{"compound": "monoclinic Ce1 P4 Rh4 Y3", "space_group": "C2, monoclinic", "system": "(001) plane strained biaxially by +2%", "method": "r²SCAN", "d_max from Rh to its first coordination shell [Å]": 2.391, "ε_zz (z normal to the (001) plane) [%]": -2.120}
{"compound": "tetragonal Au2 Nb2 Ta1", "space_group": "I4/mmm, tetragonal", "method": "HSE06", "calculated band gap [eV]": 0.00}
{"compound": "trigonal Ca2 Sr1 Te3", "space_group": "P-3m1, trigonal", "method": "PET-OMat-S (machine-learned potential)", "frequency of the lowest Γ-point optical mode (negative values denote imaginary frequencies) [1/cm]": 63.89}
{"compound": "orthorhombic B2 Mn6 Si1", "space_group": "Immm, orthorhombic", "system": "(100) plane strained biaxially by -0.8%", "method": "MACE-MPA-0 (machine-learned potential)", "volume [Å^3/atom]": 9.7}